According to r2SCAN meta-GGA, Ca2Pd2Cu (C2/c) has a heat of formation of -0.56 eV atom⁻¹.